First-principles data

Crystal & Space group & Method & Remark & Highest longitudinal-optic (LO) polar mode frequency [cm⁻¹] & expt. \\
\hline
BaTaAsO$_6$ & No. 149 & r2SCAN & - & 705 & - \\
C$_2$H$_4$Cl$_2$Pt & No. 2 & r2SCAN and r2SCAN+rVV10 & - & 3231 & - \\
alpha-CoV2O6 & C2/m & PBEsol+U & - & 941 & - \\
Fe$_3$Sb$_2$O$_4$Br$_4$ & No. 64 & r2SCAN+U+rVV10 and HSE06 & has imaginary modes & 709 & - \\
Mg$_2$In$_2$SeS$_4$ & No. 164 & r2SCAN and r2SCAN+rVV10 & - & 405 & - \\
NaGdMgWO$_6$ & No. 4 & r2SCAN and HSE06 & - & 900 & - \\
AgSnF$_6$ & No. 2 & PBEsol+U & - & 627 & - \\
SnTe & No. 62 & r2SCAN and r2SCAN+rVV10 & - & 148 & SnTe (rock salt, Fm-3m): zone-centre LO phonon 17.2 meV (4 K) \\
SrCu3O4 & Cmmm & r2SCAN and HSE06 & - & 679 & - \\
MgZnSnSe$_4$ & No. 82 & r2SCAN and r2SCAN+rVV10 & - & 316 & - \\
Sr$_2$V$_2$O$_7$ & No. 12 & r2SCAN & - & 965 & - \\
SrVO$_3$ & No. 11 & r2SCAN+U and HSE06 & - & 894 & - \\